Within PBEsol on HSE06 geometries, the S-O pair (S_Si–Oᵢ) in Si (silicon) (charge +1, spin 1/2, about C1 symmetry, nucleus: Si with 3 Si at 2.31 to 2.32 Å, with the most spin) (remark: the isotropic part lacks core polarization) is found to have an isotropic ²⁹Si hyperfine coupling a of -103 MHz and an axial ²⁹Si hyperfine coupling b (A∥ = a + 2b) of -36.3 MHz. Within DD-PBE0 on HSE06 geometries, substitutional Cr on the Si site (Cr_Si) in alpha-quartz silica (charge -2, spin 2, about C2 symmetry, nucleus: Si with 4 O at 1.55 to 1.65 Å, 3.12 Å from the atom with the most spin, mean of 2 alike) (remark: the isotropic part lacks core polarization) is found to have an isotropic ²⁹Si hyperfine coupling a of -3.14 MHz and an axial ²⁹Si hyperfine coupling b (A∥ = a + 2b) of -0.55 MHz.